Calculated properties

PBEsol on r2SCAN+rVV10 geometries predicts that a CaTiO3-based perovskite alloy with 4 Sr on the Ca sublattice and 4 Hf on the Ti sublattice per 8 formula units (P1, one SQS, σij = 0, pseudocubic frame with a ≤ b ≤ c) (remark: not checked against measurements) has an average titanium Born charge along a of 6.29 e, a mean Born effective charge Z*bb of Ti of 5.94 e, an average c-axis Born charge of titanium of 5.52 e, an average hafnium Born charge along a of 5.93 e, a mean Born effective charge Z*bb of Hf of 5.95 e and an average c-axis Born charge of hafnium of 5.83 e.